Crystal, Symmetry, Case, Functional, Remark, Result
Gd3ScS, Pm-3m, -, PBEsol+SOC, -, "density of states within about 0.2 eV of the Fermi level 1.758 states/eV per atom; largest spin moment on one atom 6.849 μB; largest orbital moment on one atom, in size 0.063 μB"
PtNiSe4, P2/m, -, OFR2, -, density of states within about 0.2 eV of the Fermi level 0.420 states/eV per atom
Lu2PdAg, P4/mmm, -, HSE, doubtful, density of states within about 0.2 eV of the Fermi level 0.516 states/eV per atom; mean Fermi velocity 7.255 10⁵ m/s
ordered GaSb0.75P0.25, P-43m, under uniaxial strain of -3% in the [111] direction, AM05+SOC, -, density of states within about 0.2 eV of the Fermi level 0.036 states/eV per atom
PdCu2, C2/m, at a pressure of 8 GPa, HSE, -, density of states within about 0.2 eV of the Fermi level 0.206 states/eV per atom
BaSrAg4, Immm, on the lattice of BaSrCu4, r²SCAN, -, density of states within about 0.2 eV of the Fermi level 0.416 states/eV per atom
ordered Sn0.25Si0.25Ge0.5, P3m1, -, r²SCAN, -, density of states within about 0.2 eV of the Fermi level 0.047 states/eV per atom
Mn2Sn, P4/nmm, -, HSE, -, density of states within about 0.2 eV of the Fermi level 0.274 states/eV per atom; spin polarisation near the Fermi level 0.76 %; largest spin moment on one atom 4.380 μB
AlY2Sc, P4/mmm, -, GGA-PBEsol, -, density of states within about 0.2 eV of the Fermi level 1.182 states/eV per atom; mean Fermi velocity 2.215 10⁵ m/s; shear modulus (Hill average) 26.89 GPa; Young's modulus (Hill average) 69.35 GPa; elastic constant C11 88.70 GPa; elastic constant C12 23.79 GPa
HfZr3Hg2, P4mm, on the lattice of HfZr3Pt2, MS-B86bl, -, density of states within about 0.2 eV of the Fermi level 0.888 states/eV per atom
PbSi3C3Sn, Pm, biaxially strained by -1% in the (001) plane, r2SCAN+rVV10, -, "density of states within about 0.2 eV of the Fermi level 0.284 states/eV per atom; energy relative to the unstrained cell 2.622 meV/atom; mean in-plane stress, positive in tension -2.660 GPa"
Al2NP, P-4m2, "-2.4% [100] uniaxial strain, lateral dimensions fixed", GGA-PBEsol, "doubtful: the average over energy may be far from the value at the Fermi level itself, and can even change the other way", density of states within about 0.2 eV of the Fermi level 0.125 states/eV per atom
W2AlNi, Pmm2, lattice parameters set to W2IrNi values, optB86b-vdW, -, density of states within about 0.2 eV of the Fermi level 0.887 states/eV per atom; mean Fermi velocity 2.692 10⁵ m/s
HfTi3Ga2N2, P3m1, -, r2SCAN+rVV10, -, density of states within about 0.2 eV of the Fermi level 0.373 states/eV per atom
Hf3Si2, P4/mbm, biaxially strained by -1% in the (110) plane, GGA-PBEsol, -, "density of states within about 0.2 eV of the Fermi level 0.691 states/eV per atom; energy relative to the unstrained cell 3.103 meV/atom; mean in-plane stress, positive in tension -2.855 GPa"
VMn2, I4/mmm, -, LDA, -, density of states within about 0.2 eV of the Fermi level 1.118 states/eV per atom; mean Fermi velocity 3.287 10⁵ m/s
tetragonal SrCuO2, -, -, GGA-PBEsol, -, density of states within about 0.2 eV of the Fermi level 0.178 states/eV per atom; mean Fermi velocity 6.761 10⁵ m/s
MnCo2Ga3, P4/mmm, -3.6% biaxial strain in the (110) plane, GGA-PBEsol, -, "density of states within about 0.2 eV of the Fermi level 0.459 states/eV per atom; spin polarisation near the Fermi level -3.13 %; largest spin moment on one atom 2.132 μB; energy relative to the unstrained cell 32.07 meV/atom; mean in-plane stress, positive in tension -12.95 GPa"
CuPdAg4, Pmmm, -, HSE, doubtful, density of states within about 0.2 eV of the Fermi level 0.210 states/eV per atom
Zr2WV3, R-3m, -, HSE, -, density of states within about 0.2 eV of the Fermi level 0.962 states/eV per atom
LaPt3Al2, P6/mmm, -, LDA, -, density of states within about 0.2 eV of the Fermi level 0.325 states/eV per atom
Ti4RuCu3, P4mm, -, LDA, -, density of states within about 0.2 eV of the Fermi level 0.893 states/eV per atom
Co2Si, Fm-3m, "+2% biaxial strain in (001), no Poisson relaxation", r²SCAN, -, "density of states within about 0.2 eV of the Fermi level 1.272 states/eV per atom; mean Fermi velocity 2.844 10⁵ m/s; spin polarisation near the Fermi level -68.32 %; largest spin moment on one atom 0.656 μB; energy relative to the unstrained cell 11.18 meV/atom; mean in-plane stress, positive in tension 7.284 GPa"
Co2Fe3, C2/m, biaxially strained by +2.4% in the (001) plane, optB88-vdW, -, density of states within about 0.2 eV of the Fermi level 0.831 states/eV per atom; spin polarisation near the Fermi level -61.59 %; largest spin moment on one atom 2.582 μB
TiWCAs, P-6m2, -, GGA-PBEsol, -, density of states within about 0.2 eV of the Fermi level 0.396 states/eV per atom; shear modulus (Hill average) 118.9 GPa; Young's modulus (Hill average) 302.9 GPa; elastic constant C11 360.5 GPa; elastic constant C12 115.9 GPa; elastic constant C13 175.9 GPa
PbGeTe4, I422, biaxially strained by +1% in the (001) plane, r²SCAN, -, "density of states within about 0.2 eV of the Fermi level 0.114 states/eV per atom; energy relative to the unstrained cell 1.685 meV/atom; mean in-plane stress, positive in tension 0.874 GPa"
In5N2P2As, R3m, -, optB88-vdW, -, density of states within about 0.2 eV of the Fermi level 0.080 states/eV per atom
Au3Cu2In, P-6m2, -, LDA, doubtful, density of states within about 0.2 eV of the Fermi level 0.259 states/eV per atom
BaY2Si6, R-3m, -, HSE, doubtful, density of states within about 0.2 eV of the Fermi level 0.456 states/eV per atom
Nb4W3Mo2, P-3m1, -, r²SCAN, -, density of states within about 0.2 eV of the Fermi level 0.508 states/eV per atom
Ni3Sn, P63/mmc, +0.8% biaxial strain in the (0001) plane, vdW-DF3-opt1, -, "density of states within about 0.2 eV of the Fermi level 0.597 states/eV per atom; energy relative to the unstrained cell 1.432 meV/atom; mean in-plane stress, positive in tension 2.469 GPa"
MgHfCu4, F-43m, -, HSE, -, density of states within about 0.2 eV of the Fermi level 0.271 states/eV per atom; shear modulus (Hill average) 58.34 GPa; Young's modulus (Hill average) 149.9 GPa; elastic constant C11 180.1 GPa; elastic constant C12 84.17 GPa; elastic constant C44 66.50 GPa